Simulation summary

[r2SCAN+D3] amorphous Ge38Sb21Se41 (remark: a learned potential made the glass): calculated electronic band gap ignoring tail states = 1.203 eV
[r2SCAN+rVV10] amorphous Ge19Si28Se40S13 (remark: a learned potential made the glass): material density = 3.49 g cm⁻³
[r2SCAN+rVV10] amorphous 77.3SiO2·11.7B2O3·6.1P2O5·4.9La2O3 (remark: a learned potential made the glass): electronic dielectric constant = 2.30, static dielectric constant = 4.68
[DFT-r2SCAN] Ni61Ta6Si33 glass (remark: a learned potential made the glass; some cells are partly ordered): Kubo-Greenwood resistivity at room temperature = 187 micro-ohm cm